DFT results

ordered Ta0.25Nb0.75C (Pm-3m, #221); DFT (PBEsol); cell volume per atom 11.0 Å³/atom
S2 Zr1 (P42/nmc, #137); WC; cell volume per atom 20.1 Å³/atom